Task: estimate the PBEsol on HSE06 geometries result for the Ti_Mg–V_Mg pair in periclase (MgO) (charge +1, spin 1/2, about Cs symmetry, nucleus: Ti with 6 O at 1.87 to 2.11 Å, part of the defect, 4.57 Å from the atom with the most spin) (remark: transition-metal guests' couplings missed their lab check; HSE06, which gave the structure, may spread the hole too far).
Answer: ⁴⁷Ti isotropic hyperfine coupling constant 0.01 MHz and axial component of the ⁴⁷Ti hyperfine tensor, (A∥ − a_iso)/2 -0.04 MHz

Task: estimate the hybrid DFT (HSE06) result for the Mg_Ti–H_i pair in anatase (TiO2) (charge 0, spin 1/2, about Cs symmetry, nucleus: Ti with 6 O at 1.84 to 2.06 Å, 2.06 Å from the atom with the most spin, the higher in isotropic coupling's size of 2 such) (remark: this charge is never the stable one).
Answer: ⁴⁷Ti isotropic hyperfine coupling constant 3.38 MHz, axial component of the ⁴⁷Ti hyperfine tensor, (A∥ − a_iso)/2 -0.19 MHz, ⁴⁷Ti QCC 16.0 MHz, η_EFG 0.54, Voronoi atomic spin population ρ -0.023 electrons and local s-channel spin population (PAW-sphere projection) -0.001 electrons

Q: What does PBEsol on HSE06 geometries give for the Ag_Ti defect in antiferrodistortive SrTiO3 (charge 0, spin 1/2, about C1 symmetry, nucleus: Ti with 6 O at 1.87 to 2.05 Å, 3.96 Å from the atom with the most spin, mean of 2 alike) (remark: hardly checked against measurements for such a metal; this charge is never the stable one; some of the distortion may be the host's own)?
A: The ⁴⁷Ti isotropic hyperfine coupling constant is -10.3 MHz and the axial component of the ⁴⁷Ti hyperfine tensor, (A∥ − a_iso)/2 is -2.64 MHz.

Task: estimate the DD-PBE0 on HSE06 geometries result for Si on Hf's site next to Ti on Hf's site in HfO2 [Pca21] (charge +1, spin 1/2, about C1 symmetry, nucleus: Ti with 6 O at 1.84 to 2.24 Å, part of the defect, 5.13 Å from the atom with the most spin) (remark: transition-metal guests' couplings missed their lab check; a lower, rearranged state exists; the electron may be partly the host's own).
Answer: ⁴⁷Ti isotropic hyperfine coupling constant 0.01 MHz and axial component of the ⁴⁷Ti hyperfine tensor, (A∥ − a_iso)/2 -0.04 MHz

Q: What does DD-PBE0 on HSE06 geometries give for La on Hf's site next to Ti on Hf's site in HfZrO4 [Pc] (polar orthorhombic phase, Hf and Zr in alternate (001) planes, charge 0, spin 1/2, about C1 symmetry, nucleus: Ti with 7 O at 1.86 to 2.40 Å, part of the defect, 2.16 Å from the atom with the most spin) (remark: transition-metal guests' couplings missed their lab check; a lower, rearranged state exists; much of the isotropic part may be the PAW potential's error; the orbital term is left out, and may be large)?
A: The ⁴⁷Ti isotropic hyperfine coupling constant is 3.31 MHz.

Q: What does r2SCAN on HSE06 geometries give for the Si_N–Ti_Si pair in β-Si3N4 (charge +2, spin 3/2, on the N site with 3 Si at a mean 1.74 Å, about Cs symmetry, nucleus: Ti with 5 N at 2.34 to 2.75 Å and 3 Si at 2.56 to 2.66 Å, part of the defect and with the most spin) (remark: transition-metal guests' couplings missed their lab check; the ground state is unsure; much of the isotropic part may be the PAW potential's error; the orbital term is left out, and may be large; in a test radical the isotropic part was over 25% off the all-electron value)?
A: The ⁴⁷Ti isotropic hyperfine coupling constant is -4.39 MHz.